Simulation summary

amorphous SiO₂ with 4.1×10¹⁴ OH/cm², reaction O-H* + Hf(NO3)4 → O-Hf(NO3)3* + HNO3 at a full inhibitor layer of bis(dimethylamino)dimethylsilane (bound by SiMe2(NMe2)2 + H* → SiC4H12N* + C2H7N; 2.1 per nm²), 1.45 nm² supercell by HSE06-D3(BJ)//r²SCAN+rVV10 (remark: not checked against measurements; from a constrained structure, not a true saddle; one patch of a glass that a learned potential made; the slab has a lower form) -> ΔETS (vs. separated reactants) 0.47 eV, activation barrier relative to the adsorbed state 0.99 eV, change in transition-state energy due to the inhibitor (inhibited − uninhibited, most favorable site on each) 0.82 eV
amorphous Al₂O₃ with 7.2×10¹⁴ OH/cm², reaction O-H* + GaCl3 → O-GaCl2* + HCl at a full inhibitor layer of (dimethylamino)trimethylsilane (bound by SiMe3(NMe2) + H* → SiC3H9* + C2H7N; 2.7 per nm²), less one molecule per cell,, 1.11 nm² supercell by optB88-vdW//r²SCAN+rVV10 (remark: not checked against measurements; from a constrained structure, not a true saddle; one patch of a glass that a learned potential made; the slab has a lower form; the true top may be higher) -> ΔETS (vs. separated reactants) -0.97 eV, activation barrier relative to the adsorbed state 1.21 eV, change in transition-state energy due to the inhibitor (inhibited − uninhibited, most favorable site on each) -0.17 eV
bare Ru(0001), reaction [C2H5O]* + HfI4 → I* + [C2H5O]HfI3 at a full inhibitor layer of ethanol (bound by EtOH → C2H5O* + ½ H2; 5.7 per nm²), 1.57 nm² cell by optB88-vdW//r²SCAN+rVV10 (remark: not checked against measurements; a lower path may exist; from a constrained structure, not a true saddle; the top may be a constrained point on the way into the layer) -> ΔETS (vs. separated reactants) 0.41 eV
bare W(110) surface, reaction [C5H7O2]* + HfCl4 → Cl* + [C5H7O2]HfCl3* at a full inhibitor layer of acetylacetone (enol) (bound by Hacac → C5H7O2* + ½ H2; 2.7 per nm²), 1.48 nm² supercell by rev-vdW-DF2//r²SCAN+rVV10 (remark: not checked against measurements; a higher saddle may lie on the way; an unconfirmed saddle) -> ΔETS (vs. separated reactants) 0.67 eV, activation barrier relative to the adsorbed state 1.00 eV
amorphous Si₃N₄ with 4.3 NH₂ and 4.3 NH per 100 Å² of surface, reaction Ru(dmbd)(CO)3 → RuC9H10O3(NH2)* (in which the surface's Si-N bond parts, with what it took from the surface in brackets; Ru(dmbd)(CO)3 = tricarbonyl(2,3-dimethylbutadiene)ruthenium) at a full inhibitor layer of acetylacetone (enol) (bound by Hacac + NH2* → C5H7O2* + NH3; 3.4 per nm²), 1.16 nm² supercell by rev-vdW-DF2//r²SCAN+rVV10 (remark: not checked against measurements; from a constrained structure, not a true saddle; its edge-sharing tetrahedra may be unusually reactive; one patch of a glass that a learned potential made; other bonds change too; the slab has a lower form) -> ΔETS (vs. separated reactants) 3.63 eV, activation barrier relative to the adsorbed state 4.16 eV, change in transition-state energy due to the inhibitor (inhibited − uninhibited, most favorable site on each) 2.63 eV